When Al on the Ga site (16-fold site) in monoclinic Y7Ga3N2 (space group P2/m, no. 10) (substituted fraction x = 1/6) is calculated with r²SCAN+D3(BJ)-ATM+SOC (remark: doubtful: it includes the strain energy of another functional's geometry), the substitution energy is 0.38 eV. When a neutral Fe-on-Ge antisite in Mn4FeGe3 (space group P-31m) (32-atom cell, from the pure elements) is calculated with DFT-LDA (remark: doubtful: it includes the strain energy of another functional's geometry), the ΔE_f is 1.30 eV. When neutral antisite Pd on the Cu sublattice in tetragonal Hf4PdCu (space group P4/mmm, no. 123) (54-atom simulation cell, with respect to the elemental phases) is calculated with HSE06 hybrid DFT (remark: doubtful: it includes the strain energy of another functional's geometry), the ΔE_f is -1.29 eV. When the (11-20) facet of trigonal CsLiSnCl6 (space group P312, no. 149) (9.8 Å thick) is calculated with DFT (PBEsol), the valence band maximum below the vacuum level is 6.53 eV. We ran r²SCAN+rVV10 on RuIn3 (space group P42/mnm) and found that its computed energy band gap is 0.37 eV. We ran HSE06 hybrid DFT on S substituting for O (4-fold site) in Ti3O4 (space group I4/mmm) (1 in 20) and found that its substitution energy is 4.06 eV. When a neutral Cr monovacancy in tetragonal CrPt6Ni (space group P4/mmm, no. 123) (32 atoms per supercell) is calculated with DFT (PBEsol) (remark: doubtful: the cell isn't fully relaxed), the near-Fermi-level density of states (DOS, window half-width ≈ 0.4 eV) is 1.356 states/eV per atom, the spin polarization near the Fermi level is 26.62 %, the total magnetization of the cell is 3.557 μ_B and the max. atomic spin moment m_s is 2.176 μ_B. When a neutral Sb-on-Ga antisite (site 3 of 7) in Ga7AlAs7Sb (space group R3m) (48-atom cell) is calculated with r2SCAN meta-GGA, the mean radial displacement of the defect's first coordination shell (positive outward) is 0.274 Å and the largest displacement of a host atom is 0.307 Å. When Hg on the Zn site (site 1 of 2) in orthorhombic Mg2CdZn2O5 (space group Imm2, no. 44) (substituted fraction x = 1/10) is calculated with DFT (PBEsol), the substitution energy is 2.52 eV. We ran DFT (PBEsol) on the (001) facet of alpha-silver vanadium trioxide (7.9 Å thick) and found that its computed energy band gap is 1.77 eV. When the (110) surface of GdHg (space group Pm-3m) (7.8 Å film) is calculated with r2SCAN meta-GGA, the magnetization M is 4.03 Bohr magnetons per atom. When Al substituting for Pb in Ra2PbTeO6 (space group Fm-3m) (1 in 4) is calculated with mBEEF (remark: doubtful), the substitution energy is -0.68 eV. When rhombohedral Mg3Rh3Bi (space group R-3m, no. 166) is calculated with DFT (PBEsol), the near-Fermi-level density of states (DOS, window half-width ≈ 0.4 eV) is 0.428 states/eV per atom. We ran DFT (PBEsol) on monoclinic Pb3SnSSe3 (space group Cm, no. 8) (remark: doubtful: it relaxed to a cell whose proportions differ from the given one's by over 8%) and found that its bulk elastic modulus is 55 GPa. When monoclinic Ag2Ga2STe3 (space group C2, no. 5) is calculated with r²SCAN+D3(BJ)-ATM, the computed largest gap near E_F is 0.950 eV and the computed occupied-unoccupied gap is 0.950 eV. We ran DFT (PBEsol) on the (010) surface of InAlPAs (space group Cm) (6.1 Å film) and found that its valence band maximum below the vacuum level is 5.31 eV.